Task: estimate the PBEsol result for Mo<sub>2</sub>Ru<sub>5</sub> [R-3m].
Answer: bulk modulus 315 GPa

Task: estimate the PET-OMat-S (machine-learned potential) result for Fe<sub>3</sub>Pt<sub>4</sub>Al [Pmmm].
Answer: bulk modulus 216 GPa

Q: What does r²SCAN give for Cu<sub>3</sub>Se<sub>2</sub> [R32] (at the lattice parameters of Pd<sub>3</sub>Se<sub>2</sub>)?
A: The bulk modulus is 39 GPa.

Task: estimate the PBEsol result for V<sub>11</sub>Mn [Immm].
Answer: bulk modulus 206 GPa

Q: What does EAM (force field) give for CoPtFe<sub>6</sub> [P-6m2] (remark: not the ground state)?
A: The bulk modulus is 148 GPa.

Q: What does PET-OMat-S (machine-learned potential) give for Fe<sub>2</sub>Pt<sub>7</sub> [P-62m]?
A: The bulk modulus is 213 GPa.

Task: estimate the PET-OMAD-S (machine-learned potential) result for SnSi<sub>6</sub>C<sub>3</sub>Ge<sub>4</sub> [Imm2].
Answer: bulk modulus 109 GPa

Q: What does HSE06 give for CrFrTe₂ [#166] (same cell size and shape as FrCrSe₂)?
A: The bulk modulus is 82 GPa.